monoclinic Zn3Mo2O8(TeO3) in C2/m, No. 12 by r2SCAN+U => magnetic moment 0.0 μB/atom
rhombohedral CeTh3O8 in R-3m, No. 166 by HSE06 => magnetic moment 0.0 μB/atom
Ba3Pt2 in R-3 by r2SCAN => magnetic moment 0.0 μB/atom
tetragonal Na3Tl in I4/mmm, No. 139 by r2SCAN => magnetic moment 0.0 μB/atom
hexagonal Nb3AsTe3 in P63/m, No. 176 by r2SCAN => magnetic moment 0.0 μB/atom
hexagonal AlHf4N3 in P63/mmc, No. 194 by r2SCAN => magnetic moment 0.0 μB/atom
cubic SrSnO3 in Pm-3m by r2SCAN => magnetic moment 0.0 μB/atom
tetragonal Ni3Zn in I4/mmm, No. 139 by r2SCAN => magnetic moment 0.4 μB/atom